compound & symmetry & case & functional & remark & result \\
\hline
monoclinic SnAuSbTe$_3$ & P2$_1$/m, no. 11 & (010) surface, thickness t = 6.4 Å & PBEsol & - & surface energy 0.3 J/m2 \\
tetragonal Y$_2$Mg & P4/mmm, no. 123 & - & WC & - & density of states within about 0.4 eV of the Fermi level 1.307 states/eV per atom \\
rhombohedral Al$_3$InAs$_2$Sb$_2$ & R3m, no. 160 & (11$\bar{2}$0) surface, thickness t = 6.4 Å & HSE06 & - & theoretical band gap 0.7 eV \\
tetragonal Al$_2$In$_3$Sb$_5$ & I$\bar{4}$m2, no. 119 & (100) surface, thickness t = 6.8 Å & HSE12s & - & theoretical smallest direct gap 1.000 eV \\
orthorhombic Ni$_3$MnCa$_2$As$_4$ & C222, no. 21 & Bi incorporated on the As sublattice (Bi$_\text{As}$) (site 1 of 3), on 1 of 12 sublattice sites & PBEsol & - & density of states within about 0.4 eV of the Fermi level 0.518 states/eV per atom; spin polarisation near the Fermi level 3.54 %; net spin moment of the cell 10.3 μB; largest spin moment on one atom 3.212 μB \\
ScPt2Zn2Ga2 & R-3m & (0001) surface, 20.7 Å film & r²SCAN & - & work function 4.0 eV \\
orthorhombic Ni$_2$Pt$_3$Co$_3$ & Immm, no. 71 & - & PBEsol & without LO-TO splitting & highest zone-center phonon frequency 247 cm-1 \\
tetragonal AlIn$_4$P$_3$Sb$_2$ & I$\bar{4}$m2, no. 119 & (100) surface, thickness t = 6.4 Å & r2SCAN+D3(BJ)-ATM & - & ionization energy 4.8 eV \\
monoclinic CoSc$_2$Si$_2$ & C2/m, no. 12 & (010) surface, thickness t = 3.9 Å & HSE06 & doubtful: it includes the strain energy of another functional's geometry & surface energy 2.0 J/m2 \\
tetragonal BiY$_4$Te$_3$ & I4/mmm, no. 139 & (100) surface, thickness t = 9.2 Å & HSE06 & - & theoretical band gap 0.0 eV \\
orthorhombic Pb$_2$O$_3$ & Pnma, no. 62 & (001) surface, thickness t = 8.8 Å & HSE06 & - & surface energy 0.6 J/m2 \\
monoclinic PdPtSeS$_3$ & Cm, no. 8 & - & OFR2 & doubtful: it includes the strain energy of another functional's geometry & energy of mixing from PtPdS4 and PtPdSe4 in the C2/m structure 6.915 meV/atom \\